Simulation summary

[ωB97X-D3(BJ)] the transition state of the gas-phase silylation SnCl4 + SiHCl3 → Sn(SiCl3)Cl3 + HCl, singlet path: Sn···Cl separation in the bond undergoing cleavage = 2.57 Å, Mayer bond order of the breaking Sn–Cl bond = 0.58, H···Si separation in the bond undergoing cleavage = 1.86 Å, Mayer bond order of the breaking H–Si bond = 0.28, forming Sn–Si bond length = 2.82 Å, forming-bond Sn-Si Mayer BO = 0.55
[transition-state theory on ωB97M-V//r²SCAN+rVV10] amorphous Si3N4 surface with 4.3 NH2 nm⁻² and 4.3 NH nm⁻², reaction N-H* + Ru(EtCp)2 → N-Ru(EtCp)* + EtCpH (Ru(EtCp)2 = bis(ethylcyclopentadienyl)ruthenium) at a full inhibitor layer of pivalic acid (bound by tBuCOOH + NH2* → C5H9O2* + NH3; 3.4 per nm²), 10 Pa gas pressure, 1.16 nm² cell (remark: not checked against measurements; a structure isn't fully relaxed; from a constrained structure, not a true saddle; its edge-sharing tetrahedra may be unusually reactive; one patch of a glass that a learned potential made; the final products' energy is unknown; the slab has a lower form; with estimated vibrations): log10 of the site-normalized net reaction rate in s⁻¹ at 150 °C, with competing channels neglected = -111.6, log10 of the site-normalized net reaction rate in s⁻¹ at 250 °C, with competing channels neglected = -90.6, log10 of the site-normalized net reaction rate in s⁻¹ at 350 °C, with competing channels neglected = -76.2